Simulation summary

crystal	symmetry	method	result
Sc7Zr2Cl11	Amm2	r2SCAN	E_f -1.7 eV atom⁻¹
AgHgSI	Pmma	HSE06	calculated VBM–CBM gap 2.3 eV